{"formula": "SnGeSeS", "sg": "Pm", "xc": "rVV10", "mean S–neighbor distance (3 nearest neighbors) [Å]": 2.607}
{"formula": "PbCdS2O6", "sg": "Pm", "xc": "GGA-PBEsol", "mean S–neighbor distance (3 nearest neighbors) [Å]": 1.549}
{"formula": "TaNbWSe4S2", "sg": "Cm", "xc": "PBE+D3(BJ)", "mean S–neighbor distance (3 nearest neighbors) [Å]": 2.432, "mean Se–neighbor distance (3 nearest neighbors) [Å]": 2.582}
{"formula": "Ga2S2Se", "sg": "Cc", "xc": "GGA-PBEsol", "mean S–neighbor distance (3 nearest neighbors) [Å]": 2.345}
{"formula": "HgZnSnSe2S2", "sg": "C2", "xc": "GGA-PBEsol", "mean S–neighbor distance (3 nearest neighbors) [Å]": 2.438, "mean Se–neighbor distance (3 nearest neighbors) [Å]": 2.551}
{"formula": "Ga3Te2S", "sg": "C2/m", "xc": "r2SCAN+D3(BJ)", "mean S–neighbor distance (3 nearest neighbors) [Å]": 2.385}